At the a mean-field microkinetic model on r2SCAN+rVV10//rev-vdW-DF2 (worse than guessing on published processes) level, thermally activated (plasma-free) ALD of RuAl on RuAl(100) with Al termination, exposures in the order RuF5, Al(CH3)3, H2 (doses: 10 Pa for 2 s then 100 Pa for 10 s then 100 Pa for 10 s, with 5 s purges) (remark: this model missed its lab check; saturation is unsure, as dense layers rebuild the surface; no growth of RuAl, with solid C favoured; that may be false, as this functional puts deposition too far uphill) shows a net growth per cycle (GPC) of Al at 200 °C of 0.00 atoms/nm² and a net growth per cycle (GPC) of Ru at 200 °C of 0.00 atoms/nm².

According to a mean-field microkinetic model on rev-vdW-DF2 (worse than guessing on published processes), thermal AB-cycle ALD of Al3Ta (A = Ta(CH3O)5, B = Al(C2H5)3) on Al-terminated Al3Ta(110) (doses: 10 Pa for 2 s then 100 Pa for 10 s, with 5 s purges) (remark: this model missed its lab check; the model has no sink for the precursor's carbon, so any that stays limits growth; saturation is unsure, as dense layers rebuild the surface; no growth of Al3Ta, with solid Al2O3 favoured; that may be false, as this functional puts deposition too far uphill; the co-reactant alone keeps depositing its own metal; a gap in growth may be false, as a full layer can jam in the model) has a net growth per cycle (GPC) of Al at 300 °C of 0.00 atoms/nm² and a net growth per cycle (GPC) of Ta at 300 °C of 0.00 atoms/nm².

According to a mean-field microkinetic model on r2SCAN+rVV10//rev-vdW-DF2 (worse than guessing on published processes), thermal ALD of CuAl2 on Al-terminated θ-CuAl2(001) from Cu(acac)2, then Al(CH3)3, then H2 (doses: 10 Pa for 2 s then 100 Pa for 10 s then 100 Pa for 10 s, with 5 s purges, acac: acetylacetonate) (remark: this model missed its lab check; the precursor already loosens a ligand as it lands; the model has no sink for the precursor's carbon, so any that stays limits growth; saturation is unsure, as dense layers rebuild the surface; no growth of CuAl2, with solid Al2O3 favoured; that may be false, as this functional puts deposition too far uphill; not yet steady) has a net growth per cycle (GPC) of Al at 100 °C of -0.0066 atoms/nm² and a net growth per cycle (GPC) of Cu at 100 °C of 0.013 atoms/nm².

According to a mean-field microkinetic model on r2SCAN+rVV10//rev-vdW-DF2 (worse than guessing on published processes), thermal atomic layer deposition of CoAl from Co(CH2CHCH2)(CO)3 followed by AlH(CH3)2 on the mixed Al/Co-terminated CoAl(110) surface (doses: 10 Pa for 2 s then 100 Pa for 10 s, with 5 s purges) (remark: this model missed its lab check; growth from the precursor alone may be false; the model has no sink for the precursor's carbon, so any that stays limits growth; the slab's lower magnetic state isn't used; unlimited, CVD-like growth from an endless supply of gas, off the film's composition, with solid C favoured; the co-reactant alone keeps depositing its own metal) has a net growth per cycle (GPC) of Al at 300 °C of 70 atoms/nm², a net growth per cycle (GPC) of Co at 300 °C of 2.2 atoms/nm², a net growth per cycle (GPC) of Al at 400 °C of 3900 atoms/nm² and a net growth per cycle (GPC) of Co at 400 °C of 2.5 atoms/nm².

At the a mean-field microkinetic model on r2SCAN+rVV10//rev-vdW-DF2 (worse than guessing on published processes) level, thermally activated (plasma-free) ALD of Al3Ti on Al3Ti(110) with Al termination, exposures in the order TiF4, Al(CH3)3, H2 (doses: 10 Pa for 2 s then 100 Pa for 10 s then 100 Pa for 10 s, with 5 s purges) (remark: this model missed its lab check; saturation is unsure, as dense layers rebuild the surface; self-limited growth, off the film's composition, with solid TiC favoured) shows a net growth per cycle (GPC) of Al at 200 °C of 0.13 atoms/nm² and a net growth per cycle (GPC) of Ti at 200 °C of 0.37 atoms/nm².

At the a mean-field microkinetic model on optB88-vdW//rev-vdW-DF2 (worse than guessing on published processes) level, thermal ALD growth of IrAl (Ir(CH2CHCH2)(CO)3 → Al(N(CH3)2)3 → H2) on IrAl(110) with mixed Al/Ir termination (doses: 10 Pa for 2 s then 100 Pa for 10 s then 100 Pa for 10 s, with 5 s purges) (remark: this model missed its lab check; growth from the precursor alone may be false; the model has no sink for the precursor's carbon, so any that stays limits growth; self-limited growth, with solid C favoured) shows a net growth per cycle (GPC) of Al at 200 °C of 1.4 atoms/nm² and a net growth per cycle (GPC) of Ir at 200 °C of 1.4 atoms/nm².

According to a mean-field microkinetic model on r2SCAN+rVV10//rev-vdW-DF2 (worse than guessing on published processes), thermal atomic layer deposition of Al3Sc from ScCl3 followed by Al(C2H5)3 on the mixed Al/Sc-terminated Al3Sc(111) surface (doses: 10 Pa for 2 s then 100 Pa for 10 s, with 5 s purges) (remark: this model missed its lab check; the cycles deposit an excess of the co-reactant's metal, with solid C favoured; the co-reactant alone keeps depositing its own metal) has a net growth per cycle (GPC) of Al at 400 °C of 1.3 atoms/nm² and a net growth per cycle (GPC) of Sc at 400 °C of 0.00 atoms/nm².

At the a mean-field microkinetic model on optB88-vdW//rev-vdW-DF2 (worse than guessing on published processes) level, thermal ALD of RhAl on Al/Rh-terminated RhAl(110) from Rh(acac)3, then Al(CH3)3 (doses: 10 Pa for 2 s then 100 Pa for 10 s, with 5 s purges, acac: acetylacetonate) (remark: this model missed its lab check; the model has no sink for the precursor's carbon, so any that stays limits growth; no growth of RhAl, with solid C favoured; that may be false, as this functional puts deposition too far uphill) shows a net growth per cycle (GPC) of Al at 100 °C of 0.00 atoms/nm², a net growth per cycle (GPC) of Rh at 100 °C of 0.00 atoms/nm², a net growth per cycle (GPC) of Al at 200 °C of 0.00 atoms/nm² and a net growth per cycle (GPC) of Rh at 200 °C of 0.00 atoms/nm².